Computed values

With r2SCAN meta-GGA, we obtain for MgCdHf2Pt3 (space group Pm) an avg. distance from Mg to its 11 NNs of 2.951 angstrom and an avg. distance from Cd to its 11 NNs of 2.984 angstrom.